Co3Ir3W2 in P-6m2, -0.75% biaxial strain parallel to (11-20) by GGA-PBEsol => lattice constant a 5.330 Å, lattice parameter c 4.153 Å, mass per unit volume 18.11 g/cm3, average nearest-neighbor distance 2.580 Å, shortest Ir–neighbor distance in the first coordination shell 2.581 Å, maximum distance from Ir to its first-shell neighbors 2.769 Å
NbTe (niobium monotelluride) in P63/mmc, +1% biaxial strain parallel to (11-20) by r2SCAN meta-GGA => strain component in the direction normal to (11-20) -0.944 %
CdCuTlS2 in P2/c by GGA-PBEsol => average volume per atom 23.8 Å3/atom
C3H3BrN2S3 in P21/m, -1.5% equibiaxial strain in (001), other strain components zero by r²SCAN+D3(BJ) => calculated bandgap energy 1.60 eV
ZnRu2Nb in Fm-3m by MACE-MPA-0 (machine-learned potential) => average volume per atom 15.1 Å3/atom
H8N2ClF in F-43m, at p = 2.5 GPa by r2SCAN meta-GGA (remark: doubtful: two programs disagree under PBEsol) => harmonic average of the effective mass of holes over crystal directions 1.666 m_0
As5P, sheet, +3% biaxial strain in its plane by GGA-PBEsol (remark: doubtful: the gap is so narrow that the bands may be inverted) => harmonic average of the effective mass of holes over crystal directions 0.352 m_0
Au3Mn5 in P4/mmm by GGA-PBEsol (remark: not the ground state) => density of electronic states g(E) within roughly 0.2 eV on either side of the Fermi level 0.755 states/eV per atom, spin polarization ratio near the Fermi energy 2.61 %, G_Hill 54.98 GPa, E_Hill 145.8 GPa, C11 202.5 GPa, C12 87.97 GPa
Co2Sc2Mg3 in C2/m by GGA-PBEsol => density of electronic states g(E) within roughly 0.2 eV on either side of the Fermi level 0.721 states/eV per atom
Ti2YLaO6 in P4/mmm by GGA-PBEsol => average volume per atom 11.6 Å3/atom
GeSi5 in P2/c, +3% biaxial strain parallel to (001) by r2SCAN meta-GGA (remark: doubtful: the gap is so narrow that the bands may be inverted) => harmonic average of the effective mass of holes over crystal directions 0.190 m_0
SnRh10Ge5 in Pm, -3% biaxial strain parallel to (001) by PET-OMat-S (machine-learned potential) => average volume per atom 14.6 Å3/atom